Simulation summary

DFT-r2SCAN predicts that SrAg2Ge2 (I4/mmm) has an unscreened Drude plasma energy of 5.35 eV, a lowest unscreened intraband plasma energy over electric-field directions of 4.86 eV, an energy of the lowest-lying plasmon of 12.89 eV, a fraction of incident sunlight absorbed by an opaque specimen of 47 %, a light transmittance τ_v of a 10 nm layer of 44 % and an energy width ΔE of the hyperbolic window of 0.00 eV.
DFT-r2SCAN predicts that Sc2Ir2O7 (Fd-3m) has an unscreened Drude plasma energy of 1.59 eV, an energy of the lowest-lying plasmon of 1.18 eV, a spectral width of the transmission window above the plasmon of 0.00 eV, a fraction of incident sunlight absorbed by an opaque specimen of 78 %, a light transmittance τ_v of a 10 nm layer of 92 % and an avg. Im ε_inter for λ from 800 to 2500 nm of 5.2.
DFT-r2SCAN predicts that La8ZnAl2 (Immm) has an unscreened Drude plasma energy of 2.34 eV, a lowest unscreened intraband plasma energy over electric-field directions of 2.23 eV, an energy of the lowest-lying plasmon of 11.07 eV, a localized surface plasmon resonance quality factor −ε_1/ε_2 at 633 nm of 0.54, a fraction of incident sunlight absorbed by an opaque specimen of 32 % and a light transmittance τ_v of a 10 nm layer of 20 %.
DFT-r2SCAN gives BaRhBN (P4/nmm) an unscreened Drude plasma energy of 3.90 eV, a lowest unscreened intraband plasma energy over electric-field directions of 0.71 eV, an energy of the lowest-lying plasmon of 20.83 eV, a fraction of incident sunlight absorbed by an opaque specimen of 53 %, a light transmittance τ_v of a 10 nm layer of 47 % and an energy width ΔE of the hyperbolic window of 1.02 eV.
DFT-r2SCAN predicts that NbNiB3 (Cmcm) has an unscreened Drude plasma energy of 3.87 eV, a lowest unscreened intraband plasma energy over electric-field directions of 3.49 eV, an energy of the lowest-lying plasmon of 23.51 eV, a fraction of incident sunlight absorbed by an opaque specimen of 42 %, a light transmittance τ_v of a 10 nm layer of 19 % and an energy width ΔE of the hyperbolic window of 0.00 eV.
DFT-r2SCAN gives ThMo2Si2C (P4/mmm) an unscreened Drude plasma energy of 3.90 eV, a lowest unscreened intraband plasma energy over electric-field directions of 3.81 eV, an energy of the lowest-lying plasmon of 17.51 eV, a localized surface plasmon resonance quality factor −ε_1/ε_2 at 633 nm of 0.03, a fraction of incident sunlight absorbed by an opaque specimen of 44 % and a light transmittance τ_v of a 10 nm layer of 26 %.
DFT-r2SCAN predicts that MgPt3In2 (P2/m) has an unscreened Drude plasma energy of 6.31 eV, a lowest unscreened intraband plasma energy over electric-field directions of 4.96 eV, an energy of the lowest-lying plasmon of 14.47 eV, a localized surface plasmon resonance quality factor −ε_1/ε_2 at 633 nm of 0.73, a fraction of incident sunlight absorbed by an opaque specimen of 33 % and a light transmittance τ_v of a 10 nm layer of 37 %.
DFT-r2SCAN gives Zr2TiAgC (P4/mmm) an unscreened Drude plasma energy of 3.35 eV, a lowest unscreened intraband plasma energy over electric-field directions of 3.08 eV, an energy of the lowest-lying plasmon of 9.84 eV, a fraction of incident sunlight absorbed by an opaque specimen of 51 %, a light transmittance τ_v of a 10 nm layer of 24 % and an energy width ΔE of the hyperbolic window of 0.00 eV.